Computed values

| Crystal | System | Theory | Remark | Infrared intensity (per cell, summed over both in-plane directions) [km/mol] |
|---|---|---|---|---|
| low-cristobalite SiO2(101) (single-silanol coverage: 4.9 nm⁻²) | band of the Si-O stretch of OH bonded to Si (mixed with the bend of OH bonded to Si; motion of the slab's own bonds; 10 modes per cell) at the reacting site before the step O-H* + RuCpEt(CO)2 → O-Ru(C5H5)(CO)2* + C2H6, 1.6 nm² surface cell | GGA-PBEsol | not checked against measurements; rough, from few k-points | 1200 |